First-principles data

Calculations on TiRh4 (I4/m) with r2SCAN yield a Ti 3d electron count per atom (filled states) of 2.7, an occupied Ti 3d band center relative to the Fermi level of -2.48 eV, a Rh 4d electron count per atom (filled states) of 8.2 and an occupied Rh 4d band center relative to the Fermi level of -2.97 eV.
Calculations on Mn2TaSe4 (P-1) with HSE06 yield a computed min. direct gap of 0.66 eV.
Calculations on Zr2In5 (P4/mbm) with r2SCAN yield an EFG tensor eigenvalue V_zz for Zr of -5.78 ×10²¹ V/m², a quadrupole asymmetry parameter for zirconium of 0.48, a magnitude of the Zr quadrupole coupling constant of 24.6 MHz and a highest NQR transition frequency for Zr of 7.08 MHz.
With r2SCAN, we obtain for MgRhSn (P4/nmm) a color coordinate L* of 78, an a* value of -4, a b* value of 9 and a C* of 10.